compound & symmetry & method & result \\
\hline
trigonal K3Li2HgF9 & P-3m1 & r2SCAN & Curie-Weiss temperature θCW -30 K \\
monoclinic Ag2USb2S6 & C2/m & r2SCAN & U spin moment magnitude (with SOC) 1.77 Bohr magnetons \\
rhombohedral Cs3CaNp3S8 & R-3m & r²SCAN+rVV10 & Np spin moment magnitude (with SOC) 3.04 Bohr magnetons; total spin moment M_spin with spin–orbit coupling (SOC) 9.59 μB per formula unit \\
rhombohedral Sr2Ca2Ag15 & R-3m & r2SCAN & density of states at the Fermi level 0.38 per eV per atom \\
monoclinic C2H3ON5 & P21/m & r²SCAN+rVV10 shifted to the HSE06 gap & direct absorption edge (α = 1 μm⁻¹) 5.25 eV; calculated blueshift of the absorption onset from the bandgap 0.03 eV; direct absorption edge (α = 10 μm⁻¹) 5.32 eV; α_direct at λ = 589 nm 0.00 per μm; ideal solar cell efficiency η (thickness L = 0.5 μm, direct absorption) 0.0 % \\
orthorhombic MgNi5P3 & Cmcm & r2SCAN & average Bader volume of Mg 6.6 Å³; average Bader volume of Ni 11.4 Å³; average Bader volume of P 16.8 Å³ \\
hexagonal Ti6Si2S & P-62m & r2SCAN & lightness (L*) 77; CIE 1976 a* coordinate 9; b* coordinate in CIELAB colour space 2; C* 9 \\
YAu4Al8Si & I4/mmm & r2SCAN & ħω_p 4.34 eV; RMS Fermi velocity 7.55 ×10⁵ m/s; ρ0 × λ 21.1 ×10⁻¹⁶ Ω m²; minimum plasma frequency 3.55 eV; maximum plasma frequency 4.68 eV; ρ0λ along the best axis 18.4 ×10⁻¹⁶ Ω m² \\
tetragonal La2Ir4CuP3 & P-4m2 & r2SCAN & ρ × λ (worst axis) 62.5 ×10⁻¹⁶ Ω m² \\
monoclinic La12Co5Ni & C2/m & r²SCAN+rVV10 & saturation magnetisation μ_0M_s 0.028 T; electron spin polarisation at εF 12 % \\
triclinic Mn5Sb(PO4)6 & P1 & r²SCAN+U & first-neighbor distance r(P–O) 1.49 Å; first-neighbor distance r(Mn–O) 1.86 Å; first-neighbor distance r(Sb–O) 1.91 Å \\
trigonal Mn2IrTe6 & P-31m & r²SCAN+rVV10 & ħω_p 2.47 eV; RMS Fermi velocity 4.65 ×10⁵ m/s; ρ0 × λ 41.1 ×10⁻¹⁶ Ω m²; minimum plasma frequency 2.27 eV; maximum plasma frequency 2.57 eV; ρ0λ along the best axis 38.6 ×10⁻¹⁶ Ω m² \\